Computed values

At the r²SCAN level, the (10-14) surface of AgBiS2 in R-3m (ending in AgBiS2 over AgBiS2) shows a tensile surface stress averaged over directions of 0.9 N/m.
At the r²SCAN level, the (100) face of A15 IrTi₃ in Pm3̄n (a half layer of Ti₂Ir termination above Ti) shows a tensile surface stress averaged over directions of 1.3 N/m.
According to r²SCAN, the (001) surface of Ta2NbW3Mo6 in Immm (ending in TaWMo2 over NbWMo2) has a tensile surface stress averaged over directions of 3.7 N/m.
According to r²SCAN, the (001) face of CuBaSi₂P₃ in P2₁/m (Ba termination above 2 P) has a tensile surface stress averaged over directions of -0.3 N/m.